DFT results

formula	symmetry	case	theory	remark	result
Mg3V2O8	R-3m	Mo on V's site	HSE06	-	transition level above valence band (+1/0) 3.85 eV; transition level below conduction band (+1/0) 1.12 eV
Ba3SrZn2W2O12	R3m	oxygen vacancy defect (Vac_O), Wyckoff position 9b at (0.17, 0.83, 0.08)	HSE06	further charges may be stable	transition level above valence band (+2/0) 3.62 eV; transition level below conduction band (+2/0) 0.87 eV
Mg2CdZnO4	I-42m	nitrogen atom occupying an oxygen lattice site (N_O)	HSE06	-	transition level above valence band (+1/0) 0.67 eV; transition level below conduction band (+1/0) 2.31 eV; transition level above valence band (0/-1) 2.14 eV; transition level below conduction band (0/-1) 0.85 eV
InAlAs2	R3m	tin atom occupying an indium lattice site (Sn_In)	r2SCAN+rVV10 with HSE06 band edges	-	transition level above valence band (+1/0) 1.37 eV; transition level below conduction band (+1/0) 0.01 eV
Dy2OS2	Pnma	magnesium atom occupying a dysprosium lattice site (Mg_Dy), 4c (0.16, 0.25, 0.76)	r2SCAN with HSE06 band edges	further charges may be stable; 4f levels left out	transition level above valence band (0/-1) 0.48 eV; transition level below conduction band (0/-1) 2.65 eV
BaIn2O4	P2_1/m	nickel atom occupying an indium lattice site (Ni_In), at (0.84, 0.25, 0.89) on a 2e lattice site	r2SCAN with HSE06 band edges	-	transition level above valence band (+1/0) 1.45 eV; transition level below conduction band (+1/0) 2.26 eV; transition level above valence band (0/-1) 2.17 eV; transition level below conduction band (0/-1) 1.53 eV
Mg2CdSeS2	Cmc2_1	nickel atom occupying a magnesium lattice site (Ni_Mg)	r2SCAN+rVV10 with HSE06 band edges	-	transition level above valence band (+1/0) 0.74 eV; transition level below conduction band (+1/0) 2.70 eV; transition level above valence band (0/-1) 2.80 eV; transition level below conduction band (0/-1) 0.64 eV
Ag2SiTe3	Cc	tellurium vacancy defect (Vac_Te), Wyckoff position 4a (0.39, 0.42, 0.11)	HSE06	-	transition level above valence band (0/-1) 1.01 eV; transition level below conduction band (0/-1) 0.10 eV